- LaPb2NaSe4 (space group P2/m): r2SCAN+rVV10 distance between the nearest lanthanum and selenium atoms 2.98 Å, distance between the nearest sodium and selenium atoms 2.99 Å, distance between the nearest lead and selenium atoms 3.07 Å
- V2HfPbO8 (space group P-3m1): r2SCAN distance between the nearest vanadium and oxygen atoms 1.63 Å, distance between the nearest hafnium and oxygen atoms 2.06 Å, distance between the nearest lead and oxygen atoms 2.66 Å
- AuRhNi2Sc4 (space group R-3m): r2SCAN distance between the nearest scandium and nickel atoms 2.68 Å, distance between the nearest scandium and rhodium atoms 2.72 Å, distance between the nearest scandium and gold atoms 2.83 Å
- Cs2KPdF6 (space group I4/mmm): r2SCAN distance between the nearest palladium and fluorine atoms 1.97 Å, distance between the nearest potassium and fluorine atoms 2.53 Å, distance between the nearest cesium and fluorine atoms 3.19 Å
- In6Cu6Sc (space group Immm): r2SCAN shortest Cu–Cu bond length 2.64 Å, distance between the nearest copper and indium atoms 2.70 Å, distance between the nearest scandium and indium atoms 3.02 Å
- MoCsBr6 (space group C2/c): r2SCAN+U+rVV10 distance between the nearest molybdenum and bromine atoms 2.50 Å, distance between the nearest cesium and bromine atoms 3.68 Å
- RhPdZnGa (space group F-43m): r2SCAN distance between the nearest palladium and zinc atoms 2.61 Å, distance between the nearest rhodium and gallium atoms 2.61 Å, distance between the nearest rhodium and zinc atoms 2.61 Å
- C11H13NO4 (space group P-1): r2SCAN+rVV10 distance between the nearest hydrogen and nitrogen atoms 1.02 Å, distance between the nearest carbon and hydrogen atoms 1.08 Å, distance between the nearest carbon and oxygen atoms 1.22 Å, distance between the nearest carbon and nitrogen atoms 1.36 Å, shortest C–C bond length 1.38 Å
- C10H12BrNO3 (space group P21): r2SCAN+rVV10 distance between the nearest hydrogen and oxygen atoms 0.98 Å, distance between the nearest carbon and hydrogen atoms 1.08 Å, distance between the nearest carbon and nitrogen atoms 1.32 Å, shortest C–C bond length 1.38 Å, distance between the nearest carbon and oxygen atoms 1.41 Å, distance between the nearest carbon and bromine atoms 1.91 Å
- SnCa3I8 (space group R-3m): r2SCAN+rVV10 distance between the nearest calcium and iodine atoms 3.13 Å, distance between the nearest tin and iodine atoms 3.18 Å
- Zn4KAsP2 (space group R-3m): r2SCAN distance between the nearest zinc and phosphorus atoms 2.35 Å, distance between the nearest zinc and arsenic atoms 2.58 Å, distance between the nearest potassium and phosphorus atoms 3.31 Å
- AlMgLiH6 (space group P42nm): r2SCAN distance between the nearest aluminum and hydrogen atoms 1.73 Å, distance between the nearest lithium and hydrogen atoms 1.91 Å, distance between the nearest magnesium and hydrogen atoms 1.91 Å
- Fe7Si4O16 (space group P21/c): r2SCAN+U distance between the nearest silicon and oxygen atoms 1.61 Å, distance between the nearest iron and oxygen atoms 1.96 Å
- Ca3Y3Pd4 (space group Amm2): r2SCAN shortest Pd–Pd bond length 2.91 Å, distance between the nearest yttrium and palladium atoms 2.99 Å, distance between the nearest calcium and palladium atoms 3.02 Å
- Pb8CdK6 (space group C2/m): r2SCAN shortest Pb–Pb bond length 3.04 Å, distance between the nearest cadmium and lead atoms 3.10 Å, distance between the nearest potassium and lead atoms 3.46 Å, shortest K–K bond length 3.79 Å
- CuAu2GeSe4 (space group I-4): r2SCAN distance between the nearest copper and selenium atoms 2.38 Å, distance between the nearest germanium and selenium atoms 2.42 Å, distance between the nearest gold and selenium atoms 2.57 Å
- UEuBa2O6 (space group P21/c): r2SCAN distance between the nearest uranium and oxygen atoms 2.13 Å, distance between the nearest europium and oxygen atoms 2.36 Å, distance between the nearest barium and oxygen atoms 2.69 Å
- PdZn2Rb3F9 (space group P-3m1): r2SCAN distance between the nearest zinc and fluorine atoms 2.03 Å, distance between the nearest palladium and fluorine atoms 2.18 Å, distance between the nearest rubidium and fluorine atoms 2.93 Å
- Eu2SrSbBr3 (space group P4/mmm): r2SCAN+rVV10 distance between the nearest europium and bromine atoms 3.15 Å, distance between the nearest europium and antimony atoms 3.15 Å, distance between the nearest strontium and bromine atoms 3.15 Å
- Cu2NiTa (space group Pmmn): r2SCAN shortest Cu–Cu bond length 2.51 Å, distance between the nearest tantalum and nickel atoms 2.53 Å
- InY2Si2 (space group Pbam): r2SCAN shortest Si–Si bond length 2.35 Å, distance between the nearest indium and silicon atoms 2.87 Å, distance between the nearest yttrium and silicon atoms 2.93 Å
- BiPd6Se2 (space group I4mm): r2SCAN distance between the nearest palladium and selenium atoms 2.41 Å, distance between the nearest palladium and bismuth atoms 2.89 Å
- AuTa8 (space group I4/mmm): r2SCAN shortest Ta–Ta bond length 2.82 Å, distance between the nearest tantalum and gold atoms 2.88 Å
- RhYbGe (space group Pnma): r2SCAN distance between the nearest rhodium and germanium atoms 2.51 Å, distance between the nearest ytterbium and rhodium atoms 2.97 Å